Simulation summary

Q: What does transition-state theory on ωB97M-V//r2SCAN+rVV10 give for the reaction O-H* + InCp → O-In* + CpH (InCp = (cyclopentadienyl)indium) at a full inhibitor layer of (dimethylamino)trimethylsilane (bound by SiMe3(NMe2) + H* → SiC3H9* + C2H7N; 2.5 per nm²), less one molecule per cell, on a-HfO₂ slab with 6.7 surface OH per nm² (1.19 nm² supercell, gas pressure 10 Pa) (remark: not checked against measurements; one patch of a glass that a learned potential made; with estimated vibrations)?
A: The Arrhenius activation energy of the reaction from the adsorbed state at 250 °C is 0.93 eV, the lg(k/s⁻¹) for the reaction starting from the adsorbed state, 250 °C is 3.7, the lg(k_rev/s⁻¹), T = 250 °C is 5.4, the −kB d ln k_des/d(1/T) of the gaseous product at 250 °C is 0.44 eV, the base-10 logarithm of the product desorption rate constant in s⁻¹ at 250 °C is 11.8 and the log10 of the fraction of impinging molecules that react at 250 °C is -5.3.